PBEsol on r2SCAN+rVV10 geometries gives a shorted capacitor of wurtzite Al0.67Sc0.33N (0001) between Ru(0001) electrodes (8 cation planes thick, ordered alloy with zigzag chains of the rarer cation, hcp Ru strained to fit the film, abrupt single-domain model, with 1 N added for each outermost cation at its top interface) (remark: not checked against measurements; such voltages were far off in lab checks, mostly with the wrong sign) a V_bi at D = 0 (top electron barrier minus bottom) of 0.60 V.
PBEsol on r2SCAN+rVV10 geometries gives a shorted capacitor of polar (Pca21) ZrO2 (001) between W(110) electrodes (8 cation planes thick, bcc W strained to fit the film, abrupt single-domain model, polarization counted from cubic fluorite, with 1/2 O removed for each outermost cation at its top interface) (remark: not checked against measurements; such voltages were far off in lab checks, mostly with the wrong sign) a V_bi at D = 0 (top electron barrier minus bottom) of -0.30 V.
r2SCAN+rVV10 predicts that an orthorhombic (Pca2_1) Hf₀.₅Zr₀.₅O₂(001) ferroelectric capacitor with Ti-terminated TiN(111) electrodes at zero bias (8 cation planes thick, ordered alloy, rock-salt TiN strained to fit the film, abrupt single-domain model, polarization counted from cubic fluorite, with 1/2 O removed for each outermost cation at its top interface) (remark: not checked against measurements; such voltages were far off in lab checks, mostly with the wrong sign) has a V_bi at D = 0 (top electron barrier minus bottom) of 0.11 V.
PBEsol on r2SCAN+rVV10 geometries gives a polar Pca2_1 Hf₀.₅Zr₀.₅O₂(001) slab between the (110) faces of two tungsten electrodes shorted together (8 cation planes thick, ordered alloy, bcc W strained to fit the film, abrupt single-domain model, polarization counted from cubic fluorite, with Ta in place of all the outermost cations and 1/2 O added for each outermost cation at its top interface) (remark: not checked against measurements; such voltages were far off in lab checks, mostly with the wrong sign) a V_bi at D = 0 (top electron barrier minus bottom) of -0.08 V.
r2SCAN+rVV10 gives a wurtzite-phase AlN (0001) layer between two grounded Ru (0001) contacts (8 cation planes thick, hcp Ru strained to fit the film, abrupt single-domain model, with 1 N added for each outermost cation at its top interface) (remark: not checked against measurements; such voltages were far off in lab checks, mostly with the wrong sign) a V_bi at D = 0 (top electron barrier minus bottom) of 0.10 V.
PBEsol on r2SCAN+rVV10 geometries gives a short-circuited metal-ferroelectric-metal capacitor with (001)-oriented Pca21 Hf₀.₅Zr₀.₅O₂ and RuAl(110) electrodes (8 cation planes thick, ordered alloy, CsCl-type RuAl strained to fit the film, abrupt single-domain model, polarization counted from cubic fluorite, with 1 O added for each outermost cation at its top interface) (remark: not checked against measurements; an electrode reconstructed; such voltages were far off in lab checks, mostly with the wrong sign) a V_bi at D = 0 (top electron barrier minus bottom) of -0.06 V.
RPBE on r2SCAN+rVV10 geometries predicts that a shorted capacitor of polar (Pca21) Hf0.5Zr0.5O2 (001) between Mo(110) electrodes (8 cation planes thick, ordered alloy, bcc Mo strained to fit the film, single domain, polarization counted from cubic fluorite, with Ge in place of all the outermost cations at its top interface) (remark: not checked against measurements; an interface reacted; such voltages were far off in lab checks, mostly with the wrong sign) has a V_bi at D = 0 (top electron barrier minus bottom) of 0.46 V.
PBEsol on r2SCAN+rVV10 geometries predicts that ferroelectric orthorhombic (Pca2_1) Hf₀.₅Zr₀.₅O₂(001) sandwiched between short-circuited Si-terminated CoSi₂(001) electrodes (8 cation planes thick, ordered alloy, fluorite-type CoSi2 strained to fit the film, abrupt single-domain model, polarization counted from cubic fluorite, with 1/2 N added for each outermost cation at its top interface) (remark: not checked against measurements; the electrode is strained by up to 5.1%; such voltages were far off in lab checks, mostly with the wrong sign) has a V_bi at D = 0 (top electron barrier minus bottom) of -0.34 V.
LDA on r2SCAN+rVV10 geometries predicts that a metal–ferroelectric–metal stack (P4mm PbTiO₃ (001) film, CoAl (001) electrodes with Co termination, short-circuited) (16 cation planes thick, ending in TiO2 below and PbO above, CsCl-type CoAl strained to fit the film, abrupt single-domain model) (remark: not checked against measurements; carriers spilled into the film in r2SCAN+rVV10, so barriers and fields reflect a pinned band edge, not the interface; sensitive to spin; such voltages were far off in lab checks, mostly with the wrong sign) has a V_bi at D = 0 (top electron barrier minus bottom) of -0.01 V.
r2SCAN+rVV10 gives the Ir(111)/Pca2_1-Hf₀.₅Zr₀.₅O₂(111)/Ir(111) junction in short circuit (6 cation planes thick, ordered alloy, fcc Ir strained to fit the film, abrupt single-domain model, polarization counted from cubic fluorite, with 1/2 F added for each outermost cation at its top interface) (remark: not checked against measurements; such voltages were far off in lab checks, mostly with the wrong sign) a V_bi at D = 0 (top electron barrier minus bottom) of 0.13 V.
LDA on r2SCAN+rVV10 geometries predicts that (0001)-oriented wurtzite Al₀.₆₇Sc₀.₃₃N between short-circuited titanium-terminated TiN(111) electrodes (8 cation planes thick, ordered alloy with zigzag chains of the rarer cation, rock-salt TiN strained to fit the film, abrupt single-domain model, with Al in place of all the outermost cations at its top interface) (remark: not checked against measurements; the electrode is strained by up to 5.6%; such voltages were far off in lab checks, mostly with the wrong sign) has a V_bi at D = 0 (top electron barrier minus bottom) of -0.04 V.
RPBE on r2SCAN+rVV10 geometries gives a wurtzite Al₀.₆₇Sc₀.₃₃N(0001) film sandwiched between two Mo(110) electrodes under short-circuit boundary conditions (8 cation planes thick, ordered alloy with zigzag chains of the rarer cation, bcc Mo strained to fit the film, single domain, with Mg in place of all the outermost cations at its top interface) (remark: not checked against measurements; an interface reacted; such voltages were far off in lab checks, mostly with the wrong sign) a V_bi at D = 0 (top electron barrier minus bottom) of 0.25 V.
LDA on r2SCAN+rVV10 geometries gives a shorted capacitor of wurtzite Al0.67Sc0.33N (0001) between Pt(111) electrodes (8 cation planes thick, ordered alloy with zigzag chains of the rarer cation, fcc Pt strained to fit the film, abrupt single-domain model, with Ti in place of the metal of the electrode's first plane at its top interface) (remark: not checked against measurements; an electrode reconstructed; such voltages were far off in lab checks, mostly with the wrong sign) a V_bi at D = 0 (top electron barrier minus bottom) of -1.12 V.
r2SCAN+rVV10 gives a shorted capacitor of polar (Pca21) Hf0.5Zr0.5O2 (001) on Ti-ended TiN(111) and under Nb-ended NbN(111) (8 cation planes thick, ordered alloy, rock-salt TiN and rock-salt NbN strained to fit the film, abrupt single-domain model, polarization counted from cubic fluorite) (remark: not checked against measurements; an electrode reconstructed; electrons in the film probably pin an interface's barrier; such voltages were far off in lab checks, mostly with the wrong sign) a V_bi at D = 0 (top electron barrier minus bottom) of 0.04 V.
PBEsol on r2SCAN+rVV10 geometries predicts that a polar Pca2_1 HfO₂(111) slab between the (0001) faces of two ruthenium electrodes shorted together (6 cation planes thick, hcp Ru strained to fit the film, abrupt single-domain model, polarization counted from cubic fluorite, with 1 O added for each outermost cation at its top interface) (remark: not checked against measurements; such voltages were far off in lab checks, mostly with the wrong sign) has a V_bi at D = 0 (top electron barrier minus bottom) of 0.62 V.
r2SCAN+rVV10 gives a tetragonal PbZr₀.₅Ti₀.₅O₃(001) thin film (space group P4mm) with silver (001) top and bottom electrodes shorted together (16 cation planes thick, ending in (Zr,Ti)O2 below and PbO above, ordered alloy, fcc Ag strained to fit the film, single domain) (remark: not checked against measurements; sensitive to the k-mesh; an interface reacted; such voltages were far off in lab checks, mostly with the wrong sign) a V_bi at D = 0 (top electron barrier minus bottom) of 0.26 V.
RPBE on r2SCAN+rVV10 geometries gives a shorted capacitor of polar (Pca21) Hf0.5Zr0.5O2 (001) between Ta-ended TaN(111) electrodes (8 cation planes thick, ordered alloy, rock-salt TaN strained to fit the film, abrupt single-domain model, polarization counted from cubic fluorite, with 1 O removed for each outermost cation at its top interface) (remark: not checked against measurements; an electrode reconstructed; such voltages were far off in lab checks, mostly with the wrong sign) a V_bi at D = 0 (top electron barrier minus bottom) of -0.35 V.